{"compound": "VFe3", "space_group": "Pm-3m", "system": "uniaxial [111] strain of -0.5%", "method": "r2SCAN-L", "remark": "doubtful", "computed band gap [eV]": 0.00}